DFT results

| Formula | System | Theory | Remark | log10 of the site-normalized backward rate constant in s⁻¹ at unit coverages, 300 °C |
|---|---|---|---|---|
| Si2H6(ads) → 2 SiH3(ads) on Mo(110) with 7.1 preadsorbed F atoms per nm² | slab cell with a surface area of 1.12 nm² | harmonic transition-state theory on RPBE//rev-vdW-DF2 | the layer rearranges into a higher form than its reference, and a lower one may exist; an adsorbed state may be short-lived; further bonds break past the saddle | 5.3 |